Simulation summary

Within harmonic transition-state theory on r2SCAN+rVV10//rev-vdW-DF2, the reaction Al(acac)(CH3)* → Al(CH3)* + acac* on Ru(0001) (acac: acetylacetonate) (remark: the same calculation in rev-vdW-DF2 missed its lab check on barriers) is found to have a log10(kf/s⁻¹) at 200 °C of 2.3, a log10(kf/s⁻¹) at 300 °C of 4.3, a log10(kf/s⁻¹) at 400 °C of 5.7 and a log10 of the reverse rate coefficient in s⁻¹ per surface site at 300 °C, for unit coverages of the reacting species of 11.6. Zn(C2H5)_ads + MoO2Br2_ads → Zn(C2H5)Br_ads + MoO2Br_ads over Mo(110) was studied in harmonic transition-state theory on optB88-vdW//rev-vdW-DF2 (remark: the same calculation in rev-vdW-DF2 missed its lab check on barriers; only an estimate, as no saddle converged; a reactant or product has no intact minimum), where its log10 of the forward rate constant in s⁻¹ at 200 °C, per site at unit coverages equals -0.6, its log10 of the forward rate constant in s⁻¹ at 300 °C, per site at unit coverages equals 1.6 and its log10 of the forward rate constant in s⁻¹ at 400 °C, per site at unit coverages equals 3.1.